First-principles data

Zn$_3$Al$_4$O$_9$ in C2/m was studied in DFT-HSE06, where its calculated bandgap equals 5.12 eV.